crystal	space group	case	functional	result
PdS2	Pbca	+2% biaxial strain in the (001) plane, other dimensions held	PBE+D3(BJ)	⟨dNN⟩ 2.178 Å; minimum first-shell coordination distance d_min of Pd 2.367 Å; d_max from Pd to its first coordination shell 2.370 Å
Ge3N4	I-43d	at 15 GPa	r²SCAN	average electron effective mass 0.25 mₑ